interstitial H near the a-Al2O3/a-SiO2 interface, depth of 3.6 Å in amorphous SiO2 from interface 1, 1 O neighbor(s) in charge state +1, 1 Si neighbor(s) in charge state -1 | HISS (remark: one site in one model; shallow levels aren't counted; its depth differs with its charge) | stable charge state at the a-Al2O3 VBM 1 e | stable charge state with the Fermi level at the conduction band minimum of a-Al2O3 -1 e